{"formula": "Na2Si2O5", "sg": "Ccc2", "case": "-0.5% (001) biaxial strain", "xc": "DFT-PBE", "remark": "doubtful", "hole conductivity effective mass (directional harmonic mean) [m_0]": 4.004}
{"formula": "Tl3AsS3", "sg": "R3m", "case": "+2% (11-20) biaxial strain", "xc": "DFT (LDA)", "hole conductivity effective mass (directional harmonic mean) [m_0]": 0.468}